First-principles data

[GGA-PBEsol] OH-terminated α-cristobalite SiO2(101) with 4.9 single Si-OH groups per nm², band of the O-H stretch of OH bonded to Si (the higher in wavenumber of 2 such; 2 modes per cell) at the reacting site after the step Hf-O-H* + HfCl4 → Hf-O-HfCl3* + HCl (earlier: HfCl4 binds at O-H and loses Cl as HCl, then H2O replaces the grafted group's Cl with OH, releasing HCl (three times)), cell area 1.6 nm² (remark: not checked against measurements; the product may have lower forms; rough, from few k-points): in-plane IR intensity per cell (x + y) = 600 km/mol
[rev-vdW-DF2] slab of Si(001) with an otherwise unterminated 2×1 surface, band of the bend of SiH bonded to Ge and two Si (mixed with the bend of SiH bonded to three Si; the higher in wavenumber of 2 such; one mode per cell) at the reacting site after the step SiH2* → SiH* + H* (bridging neighbouring atoms of two dimers in one row (Si and Ge)), cell area 2.4 nm² (remark: not checked against measurements; the product may have lower forms): IR intensity per cell with the field normal to the surface = 0.1 km/mol
[r2SCAN+rVV10] β-Si3N4(0001) with 6.0 NH2 and 6.0 NH per nm², band of the bend of NH bonded to two Si (the highest in wavenumber of 4 such; one mode per cell) at the reacting site before the step N-HfCl3* + NH3 → N-HfCl2(NH2)* + HCl (earlier: HfCl4 binds at N-H and loses Cl as HCl), 1.5 nm² cell (remark: not checked against measurements): IR intensity per cell with the field normal to the surface = 7.7 km/mol
[r2SCAN+rVV10] hydroxylated α-Al2O3(0001) (15.3 bridging OH/nm²), band of the umbrella of SiH3 bonded to O (one mode per cell) at the reacting site after the step O-H* + SiH3(NSi2H6) → O-SiH3* + disilazane, cell area 1.4 nm² (remark: not checked against measurements; the product may have lower forms): IR intensity per cell with the field normal to the surface = 96 km/mol